Formula & Space group & System & Theory & Remark & Result \\
\hline
wurtzite GaN & P63mc & Se on N's site, charge +1, no free-carrier scattering, 1e20 defects/cm³, averaged over directions & HSE06 (partly with r2SCAN force constants) + T-matrix and Boltzmann transport & the same calculation in r2SCAN missed its lab check on dopants that give free carriers; the defect's scattering is probably a little low & κL reduction at 300 K 48 %; thermal resistivity increment ΔW (300 K) 3.9 m K/kW \\
c-Si & - & Co substitutional, net charge -1 per defect, number density 1 x 10^20/cm^3, scattering by free charge carriers excluded & r2SCAN + T-matrix and Boltzmann transport & this method missed its lab check on dopants that give free carriers; rough, as its electronic state depends on the k-points; its structure depends on the supercell's size & κL reduction at 300 K 66 %; thermal resistivity increment ΔW (300 K) 12 m K/kW \\
zincblende AlAs & - & Ni at an interstitial site, neutral, defect concentration 1 × 10²⁰ cm⁻³ & PBEsol (partly with r2SCAN force constants) + T-matrix and Boltzmann transport & the same calculation in r2SCAN missed its lab check; rough, as an atom is too loosely held to be harmonic & κL reduction at 300 K 59 %; thermal resistivity increment ΔW (300 K) 21 m K/kW \\
zincblende InP & F-43m & Sc atom occupying an In lattice site, neutral, defect concentration 1 × 10²⁰ cm⁻³ & r2SCAN + T-matrix and Boltzmann transport & this method missed its lab check & κL reduction at 300 K 57 %; thermal resistivity increment ΔW (300 K) 20 m K/kW \\
β-N4Si3 & - & As atom occupying a N lattice site, direction-averaged, off-center As_N⁰ on 6h, n_def = 1×10^20 cm^-3 & HSE06 (partly with r2SCAN force constants) + T-matrix and Boltzmann transport & the same calculation in r2SCAN missed its lab check; may not be converged in the phonon mesh; this method makes the pure crystal's conductivity far too high; a defect's relative effect may be much too large & κL reduction at 300 K 64 % \\
beta-Ga2O3 & C2/m & Li at an interstitial site, q = +1, defect density 1×10²⁰ cm⁻³, without phonon-carrier scattering, orientational average & r2SCAN + T-matrix and Boltzmann transport & this method missed its lab check on dopants that give free carriers; the defect's scattering is probably a little low; probably a little high, from the phonon mesh & κL reduction at 300 K 13 %; thermal resistivity increment ΔW (300 K) 8.0 m K/kW \\
alpha-Al2O3 & - & Hf atom occupying an Al lattice site, neutral spin-1/2 defects at 1×10²⁰ cm⁻³, direction-averaged & r2SCAN + T-matrix and Boltzmann transport & this method missed its lab check; leaves out scattering by the defect's spin or reorientation; may not be converged in the phonon mesh & κL reduction at 300 K 32 %; thermal resistivity increment ΔW (300 K) 12 m K/kW \\
3C-CSi & - & Fe atom occupying a C lattice site, zero net charge, vacancy-interstitial-type complex with iron off-center, concentration 1x10^20 cm^-3 & PBEsol (partly with r2SCAN force constants) + T-matrix and Boltzmann transport & the same calculation in r2SCAN missed its lab check; may not be converged in the phonon mesh; from a small supercell, whose images affect the defect strongly; rough, as a distortion around the defect is nearly unstable & κL reduction at 300 K 69 %; thermal resistivity increment ΔW (300 K) 4.7 m K/kW \\
diamond-cubic Ge & Fd-3m & Zn at an interstitial site, neutral, defect concentration 1 × 10²⁰ cm⁻³ & PBEsol (partly with r2SCAN force constants) + T-matrix and Boltzmann transport & the same calculation in r2SCAN missed its lab check; from a small supercell, whose images affect the defect strongly; the host's gap nearly or wholly closes in this functional; sensitive to a small gap between the defect's levels & κL reduction at 300 K 37 %; thermal resistivity increment ΔW (300 K) 12 m K/kW \\
ZB AsGa & - & Fe at an interstitial site, neutral defect with 2 unpaired electrons, concentration 1 × 10²⁰ cm⁻³ & HSE06 (partly with r2SCAN force constants) + T-matrix and Boltzmann transport & the same calculation in r2SCAN missed its lab check; leaves out scattering by the defect's spin or reorientation & κL reduction at 300 K 32 %; thermal resistivity increment ΔW (300 K) 10 m K/kW \\
alpha-BeO & - & In atom occupying a Be lattice site, q = +1, defect density 1×10²⁰ cm⁻³, without phonon-carrier scattering, orientational average & HSE06 (partly with r2SCAN force constants) + T-matrix and Boltzmann transport & the same calculation in r2SCAN missed its lab check on dopants that give free carriers; the defect's scattering is probably a little low; from a small supercell, whose images affect the defect strongly & κL reduction at 300 K 59 %; thermal resistivity increment ΔW (300 K) 3.8 m K/kW \\
GaInO4Zn & R3m & Na atom occupying an In lattice site, modeled as ordered, 1 x 10^20 defects per cm^3 of charge -2, ignoring phonon scattering by free carriers, mean over all directions & HSE06 (partly with r2SCAN force constants) + T-matrix and Boltzmann transport & the same calculation in r2SCAN missed its lab check on dopants that give free carriers; the defect's scattering is probably a little low; the change in the bonds probably reaches beyond the atoms calculated; the real, disordered material conducts heat much less well; probably a little high, from the phonon mesh & κL reduction at 300 K 15 %; thermal resistivity increment ΔW (300 K) 7.0 m K/kW \\
cubic BN & - & Cl atom occupying a N lattice site, net charge +2 per defect, number density 1 x 10^20/cm^3, scattering by free charge carriers excluded & r2SCAN + T-matrix and Boltzmann transport & this method missed its lab check on dopants that give free carriers; the defect's scattering is probably a little low & κL reduction at 300 K 47 %; thermal resistivity increment ΔW (300 K) 1.1 m K/kW \\
cubic AsIn & F-43m & Te atom occupying an As lattice site, net charge +1 per defect, number density 1 x 10^20/cm^3, scattering by free charge carriers excluded & HSE06 (partly with r2SCAN force constants) + T-matrix and Boltzmann transport & the same calculation in r2SCAN missed its lab check on dopants that give free carriers; the defect's scattering is probably a little low & κL reduction at 300 K 28 %; thermal resistivity increment ΔW (300 K) 14 m K/kW \\
rutile SnO2 & P42/mnm & Li on Sn's site, charge -3, no free-carrier scattering, 1e20 defects/cm³, averaged over directions & HSE06 (partly with r2SCAN force constants) + T-matrix and Boltzmann transport & the same calculation in r2SCAN missed its lab check on dopants that give free carriers; the defect's scattering is probably a little low & κL reduction at 300 K 36 %; thermal resistivity increment ΔW (300 K) 12 m K/kW \\
zincblende AsB & - & Zr atom occupying a B lattice site, 1E20 defects/cm3 of charge +1, Zr relaxes away from the ideal site, phonon scattering by carriers not included & PBEsol (partly with r2SCAN force constants) + T-matrix and Boltzmann transport & the same calculation in r2SCAN missed its lab check on dopants that give free carriers; from a small supercell, whose images affect the defect strongly & κL reduction at 300 K 92 %; thermal resistivity increment ΔW (300 K) 9.4 m K/kW \\